DFT results

clean C54 TiSi2(001) surface, Ti atom (in C6H18N3Ti; bonded to 3 N and H, and to 2 Si of the surface) of reacted TiCp(NMe2)3 (split into C6H18N3Ti (on Si and Ti) and C5H5 (on Ti)), adsorbate coverage of 0.64 per nm² | PBEsol ΔSCF on r2SCAN+rVV10 geometries (remark: not checked against measurements; the thin slab distorts; the surface is metastable, as it has a lower form; other products may be lower; less sure for a transition metal in a compound) | core-level Ti 2p3/2 binding-energy shift (relative to Ti bonded to 3 N and 5 C in gaseous TiCp(NMe2)3, after adding the adsorbate-free surface's work function) -2.22 eV